When the antiperovskite GeOSr3(001) surface (space group Pnma) (thickness t = 10.6 Å) is calculated with MACE-MPA-0 (machine-learned potential), the surface energy is 0.51 J/m². When the CaNiSb2(100) surface (space group P4/nmm) (thickness t = 6.5 Å) is calculated with mBEEF (remark: doubtful: it includes the strain energy of another functional's geometry), the surface energy is 0.79 J/m². We ran PBEsol on the Rh5Ta4(100) surface (space group I4/mmm) (thickness t = 8.4 Å) and found that its surface energy is 2.95 J/m². When the chalcopyrite GeN2Zn(110) surface (thickness t = 4.8 Å) is calculated with MACE-MPA-0 (machine-learned potential), the surface energy is 1.68 J/m². We ran optB86b-vdW on the Rh2Ru(11-20) surface (space group P-3m1) (thickness t = 5.3 Å) (remark: doubtful: it includes the strain energy of another functional's geometry) and found that its surface energy is 3.09 J/m². When the (110) surface of Sr2AgZn (space group P4/mmm) (8.2 Å film) is calculated with r2SCAN+SOC, the surface energy is 0.59 J/m². We ran r2SCAN+rVV10 on the (101) surface of SrAl2Te4 (space group P4/nbm) (7.7 Å film) (remark: doubtful: it includes the strain energy of another functional's geometry) and found that its surface energy is 0.60 J/m². We ran r²SCAN on the (010) surface of Zr2Ru3PdSi3 (space group Amm2) (5.4 Å film) and found that its surface energy is 2.42 J/m². We ran PET-MAD-S 1.6 (machine-learned potential) on the AsCuFSr(100) surface (space group P4/nmm) (thickness t = 10.2 Å) and found that its surface energy is 0.78 J/m². When the (110) surface of Ir4Ni5 (space group I4/mmm) (11.0 Å film) is calculated with LDA (remark: doubtful: it includes the strain energy of another functional's geometry), the surface energy is 3.42 J/m². We ran PBEsol on the Ni2Pt(010) surface (space group C2/m) (thickness t = 7.3 Å) and found that its surface energy is 2.47 J/m². When the B1 SeY(001) surface (thickness t = 11.4 Å) is calculated with LDA (remark: doubtful: it includes the strain energy of another functional's geometry), the surface energy is 0.76 J/m². We ran PBEsol on the Ti4W(010) surface (space group P21/m) (thickness t = 6.9 Å) and found that its surface energy is 2.18 J/m². We ran MACE-MPA-0 (machine-learned potential) on the (110) surface of Nb4VC5 (space group C2/m) (5.9 Å film) and found that its surface energy is 2.62 J/m². We ran SevenNet-0 (machine-learned potential) on the Mg2Nb2O7(010) surface (space group C2/m) (thickness t = 8.7 Å) and found that its surface energy is 0.65 J/m². We ran PET-MAD-S 1.6 (machine-learned potential) on the GeIrY(010) surface (space group Pnma) (thickness t = 6.4 Å) and found that its surface energy is 1.67 J/m². We ran HSE06 on the (001) surface of IrPTe (space group Pbca) (18.3 Å film) and found that its surface energy is 0.80 J/m². When the Sc6Te2Zn(10-10) surface (space group P-62m) (thickness t = 20.0 Å) is calculated with HISS (remark: doubtful: it includes the strain energy of another functional's geometry), the surface energy is 0.85 J/m². When the Ag3Pt2(10-11) surface (space group R-3m) (thickness t = 9.6 Å) is calculated with HSE06 (remark: doubtful: it includes the strain energy of another functional's geometry), the surface energy is 1.30 J/m². When the (010) surface of Ba3MgGe2 (space group Ibam) (23.0 Å film) is calculated with SevenNet-0+D3(BJ) (machine-learned potential), the surface energy is 0.31 J/m². When the CuGaY2(110) surface (space group P4/mmm) (thickness t = 4.9 Å) is calculated with mBEEF (remark: doubtful: it includes the strain energy of another functional's geometry), the surface energy is 1.07 J/m². We ran AM05 on the AgGaSr2(110) surface (space group P4/mmm) (thickness t = 10.8 Å) (remark: doubtful: it includes the strain energy of another functional's geometry) and found that its surface energy is 0.60 J/m². We ran WC on the PtV3Zr2(10-10) surface (space group P63/mmc) (thickness t = 13.2 Å) (remark: doubtful: it includes the strain energy of another functional's geometry) and found that its surface energy is 2.69 J/m². We ran HSE06 on the FePPd(100) surface (space group P4/nmm) (thickness t = 7.2 Å) (remark: doubtful: it includes the strain energy of another functional's geometry) and found that its surface energy is 0.04 J/m².